First-principles data

We ran GGA-PBEsol on the (110) surface of TaMo [I4/mmm] (11.2 Å film) and found that its electronic density of states near the Fermi level (within about 0.2 eV) is 1.059 states/eV per atom.
When Br replacing I (site 1 of 3) in Be2 Cs1 I5 [C2, No. 5] (1/20 substitution) is calculated with TM, the calculated largest Eg near the Fermi energy is 4.239 eV and the calculated highest occupied to lowest unoccupied eigenvalue gap is 4.239 eV.
We ran GGA-PBEsol on Ba3 O8 Ru2 [R-3m, No. 166] and found that its calculated band gap is 0.00 eV.
We ran PET-OMAD-S (machine-learned potential) on a neutral In vacancy (next to 6 In and 8 Pd) in HfPd5In4 [P4/mmm] (40-atom cell, from the pure elements) and found that its E_form is 1.59 eV.
We ran r²SCAN on Cu substituting for Pd in ScPdNi2 [P4/mmm] (1 in 8) and found that its electronic density of states near the Fermi level (within about 0.4 eV) is 0.631 states/eV per atom and its maximum spin magnetic moment on a single atom is 0.335 μB.
When a sheet of Sb6Se4Te5 [C2/m] (2 layers) is calculated with PBEsol+D3(BJ), the ionization energy is 4.86 eV.
When a (101) film of Ta4PtNi (about 8 Å thick) is calculated with LDA, the electronic density of states near the Fermi level (within about 0.2 eV) is 0.960 states/eV per atom.
When Fe5Ge [P-3m1] is calculated with r²SCAN, the electronic density of states near the Fermi level (within about 0.2 eV) is 0.586 states/eV per atom, the degree of spin polarisation around EF is -44.59 % and the maximum spin magnetic moment on a single atom is 2.788 μB.
We ran r2SCAN+SOC on a neutral Si vacancy (next to 3 Ti and 3 W) in C4 Si2 Ti5 W1 [P3m1, No. 156] (48 atoms per supercell) and found that its electronic density of states near the Fermi level (within about 0.4 eV) is 0.345 states/eV per atom.
We ran HSE on F substituting for C (next to 6 W) in Ti2W3C2N3 [P3m1] (1 in 8) (remark: doubtful: it includes the strain energy of another functional's geometry) and found that its ΔE_sub is 3.51 eV.
We ran BEEF-vdW on a neutral In-on-Pu antisite defect in In3 Pu1 [Pm-3m, No. 221] (32 atoms per supercell) and found that its electronic density of states near the Fermi level (within about 0.4 eV) is 1.478 states/eV per atom, its degree of spin polarisation around EF is 3.04 %, its net magnetic moment of the simulation cell (spin only) is 4.883 μB and its maximum spin magnetic moment on a single atom is 5.541 μB.
When Hg replacing Na in Ag1 Na2 P1 [Cmcm, No. 63] (1/16 substitution) is calculated with r²SCAN, the cell parameter a is 8.620 angstrom, the b-axis lattice constant is 7.102 angstrom, the length of lattice vector c is 5.602 angstrom, the average bond length at the dopant site (15 nearest neighbors) is 3.309 angstrom and the atomic volume change ΔΩ/Ω0 is -0.084 %.
When SrCaRhAgN [Pmmm] is calculated with BEEF-vdW, the electronic density of states near the Fermi level (within about 0.4 eV) is 0.405 states/eV per atom, the Voigt–Reuss–Hill shear modulus is 33.39 GPa, the E_VRH is 85.00 GPa, the ν_VRH is 0.273, the polycrystalline longitudinal elastic wave velocity vl is 4.444 km s⁻¹ and the S-wave velocity of the polycrystalline material is 2.484 km s⁻¹.
When the (001) surface of PdGa [P213] (12.2 Å film) is calculated with HSE, the electronic density of states near the Fermi level (within about 0.2 eV) is 0.218 states/eV per atom.
We ran LDA on Ag2 S3 Si1 [Cmc21, No. 36] and found that its hole conductivity effective mass (directional harmonic mean) is 0.803 mₑ, its Voigt–Reuss–Hill shear modulus is 19.22 GPa, its E_VRH is 52.85 GPa, its ν_VRH is 0.375 and its polycrystalline longitudinal elastic wave velocity vl is 4.509 km s⁻¹.
We ran r2SCAN+SOC on a neutral La vacancy (5-fold site) in Bi1 La3 N1 P1 [P21/m, No. 11] (relative to the pure elements, supercell of 24 atoms) (remark: doubtful: it includes the strain energy of another functional's geometry) and found that its E_form is 4.89 eV.
When Sr2ZnO3 [Pnma] is calculated with HISS, the calculated largest Eg near the Fermi energy is 5.221 eV and the calculated highest occupied to lowest unoccupied eigenvalue gap is 5.221 eV.
We ran GGA-PBEsol on Al3 As2 In2 Sb3 [Cm, No. 8] and found that its volume is 28.7 Å³/atom.
When P replacing As in As1 Sc4 Se3 [I4/mmm, No. 139] (1/4 substitution) is calculated with GGA-PBEsol, the ΔE_sub is -0.42 eV.
We ran HSE03 on a Co6 Nb2 Ta5(10-11) slab [R-3m, No. 166] (film 4.2 angstroms in thickness) and found that its calculated band gap is 0.00 eV.
We ran r²SCAN on Sb replacing Ti in a sheet of Hf2 Se6 Ti1 (1/4 substitution) and found that its cell parameter a is 6.479 angstrom, its thickness d from the bottommost to the topmost atom is 3.152 angstrom, its average bond length at the dopant site (6 nearest neighbors) is 2.751 angstrom and its areal strain based on area per atom is 1.610 %.
We ran MACE-MPA-0 (machine-learned potential) on a neutral Te-on-Li antisite defect in Li1 Nb1 Te2 [P63/mmc, No. 194] (relative to the pure elements, supercell of 32 atoms) and found that its E_form is 3.15 eV.
When Co4 Ti1 Zr7 [C2/m, No. 12] (closely spaced dopants) is calculated with rev-vdW-DF2, the electronic density of states near the Fermi level (within about 0.4 eV) is 1.140 states/eV per atom.
We ran HSE on the (110) surface of MnRh2Al [Fm-3m] (4.2 Å film) and found that its total magnetic moment per atom is 1.25 μB/atom.
When MnPd [P4/mmm] is calculated with r2SCAN+rVV10 (remark: not the ground state), the total magnetic moment per atom is 2.30 μB/atom.
We ran r²SCAN on an Ag6 Au5 Zn1(0 0 1) slab [Immm, No. 71] (film 12.0 angstroms in thickness) and found that its electron work function is 4.53 eV.
When Bi replacing Mg (site 2 of 2) in Hg1 Mg3 S4 [Pmn21, No. 31] (1/12 substitution) is calculated with EV93, the net magnetic moment of the simulation cell (spin only) is 0.993 μB and the maximum spin magnetic moment on a single atom is 0.381 μB.
When the neutral Rh self-interstitial in Li1 Rh1 Se2 [P-3m1, No. 164] (36 atoms per supercell) is calculated with MGGAC, the reflectivity at 589 nm is 40.19 %, the refractive index n (λ = 589 nm) is 3.551, the 589 nm extinction coefficient is 1.743 and the refractive index n (λ = 193 nm) is 2.069.
We ran PBEsol+DMFT on a sheet of MnSnSe4 [P2/m] (2 layers) and found that its largest paramagnetic-state d-shell local moment at long times is 3.216 μB and its maximum instantaneous local moment of a d shell is 3.440 μB.
We ran TM on Ta replacing Sb (next to 6 Se) in Sb2 Se2 Te1 [R3m, No. 160] (1/14 substitution) and found that its calculated largest Eg near the Fermi energy is 0.400 eV and its calculated highest occupied to lowest unoccupied eigenvalue gap is 0.000 eV.
When Fe1 Ni5 Pd2 [Pbam, No. 55] is calculated with HSE, the maximum spin magnetic moment on a single atom is 3.555 μB.
When Ca4 Ir1 Pt1 [C2/c, No. 15] is calculated with GGA-PBEsol, the volume is 26.0 Å³/atom.